formula, space group, functional, La 5d electron count per atom (filled states), La 4f electron count per atom (filled states), normalized first moment of the occupied La 4f projected density of states about E_F [eV], Ni 3d electron count per atom (filled states), normalized first moment of the occupied Ni 3d projected density of states about E_F [eV], Ti 3d electron count per atom (filled states)
La2NiTiS5, Cmc21, r2SCAN, 1.8, 0.2, -2.64, 8.8, -1.70, 2.7